rev-vdW-DF2 gives BaSn₂SrZn₂ (space group P3̄m1, no. 164) a volume per atom of 29.4 Å^3/atom.